an O vacancy near the interface of SiO₂ on polar Al₀.₂₅Ga₀.₇₅N surfaces (1.0 Å into amorphous SiO₂ from interface 1 (metal-polar Al₀.₂₅Ga₀.₇₅N(0001)/SiO₂), site bonded to 1 Al and 1 Si) was studied in HISS (remark: one site in one model; includes a wider rearrangement of the stack; the same calculation in HSE06 missed its lab check), where its transition level above valence band of Al0.25Ga0.75N (+2/0) equals 2.74 eV.
Within TASK, an Al vacancy near the interface of Si₃N₄ on polar Al₀.₂₅Ga₀.₇₅N surfaces (IF 1, metal-face (0001) Al₀.₂₅Ga₀.₇₅N against Si₃N₄, depth 5.8 Å in Al₀.₂₅Ga₀.₇₅N, NN: 4 N) (remark: one site in one model; a metastable level in HSE06; the same calculation in HSE06 missed its lab check) is found to have a transition level above valence band of Al0.25Ga0.75N (0/-2) of 1.16 eV.